Computed values

We ran r²SCAN on the (100) face of Mn-Co-Ga compound MnCo₅Ga₂ (I4/mmm) and found that its electron work function is 4.80 eV.